compound  symmetry  system  theory  remark  result
Fe5PdNi6  Immm, No. 71  -  TM  doubtful: it includes the strain energy of another functional's geometry  energy of formation -0.05 eV per atom
Al3Sc2In2N7  I4/mmm, No. 139  +0.75% biaxial strain in the (001) plane  PBEsol  -  calculated band gap 0.50 eV
NaHSe  P4mm  -  r²SCAN+D3(BJ)  doubtful  hole mass (harmonic mean over directions) 1.191 m_e
Au4Ga3Bi3  P3m1, No. 156  on the lattice of Au4Ga3Sb3  revTPSS  -  density of states within about 0.2 eV of the Fermi level 0.368 states/eV per atom
C4H5N3O5  P-1, No. 2  -  HISS  -  calculated smallest direct gap 3.919 eV
AlIn3Se4  P1, No. 1  P1 order with 50% unlike pairs  r²SCAN0  doubtful: it includes the strain energy of another functional's geometry  energy relative to the Cm order -9.994 meV/atom
MgCdZn4Se6  P3m1, No. 156  -  HSE06  -  energy of formation -0.92 eV per atom
Ba3GaAlSn2  Imm2, No. 44  -  HSE06  -  elastic Debye temperature 213.7 K
Ca2MgPt4Ge3  P-4m2, No. 115  -3% biaxial strain in the (110) plane  PET-OMat-S (machine-learned potential)  -  energy relative to the unstrained cell 4.774 meV/atom; mean in-plane stress, positive in tension -1.686 GPa
Sc5IrGa2  I4/mmm, No. 139  -  PBEsol  -  lowest optical phonon at the zone centre (negative if imaginary) 61.66 cm⁻¹
Nb6WSi  Pm-3, No. 200  -  PBEsol  -  calculated band gap 0.00 eV
CdSn3Se4  R-3m, No. 166  R3m order with 12% unlike pairs  r2SCAN  -  density 6.223 g/cm³; mean distance to the nearest neighbour 2.959 Å; lattice constant a 4.203 Å; lattice constant c 82.11 Å
MnNbRh2  P4/mmm, No. 123  on the lattice of MnVRh2  PBEsol  -  density of states within about 0.4 eV of the Fermi level 1.035 states/eV per atom; spin polarisation near the Fermi level 11.06 %; largest spin moment on one atom 2.752 μB
InAl4Sb2As3  I-4m2, No. 119  -  SevenNet-0 (machine-learned potential)  without LO-TO splitting  top optical phonon 317 cm⁻¹
U2NiHgSn2  P-6m2, No. 187  -  PET-OMat-S (machine-learned potential)  -  bulk modulus 80 GPa
Cd2HfZrN4  Cmmm, No. 65  -  r2SCAN  -  density of states within about 0.4 eV of the Fermi level 0.223 states/eV per atom; energy relative to the P2/m order 221.4 meV/atom